compound & symmetry & system & theory & result \\
\hline
Sb2RuFeO6 & Cm & uniaxial strain ∥ [100]: -1.5% & r2SCAN & longest distance from Ru to its first shell of neighbours 2.099 Å; mean transverse strain 0.431 % \\
C8H7ClO2Ru & P-1 & - & r²SCAN+D3(BJ) & longest distance from Ru to its first shell of neighbours 1.858 Å \\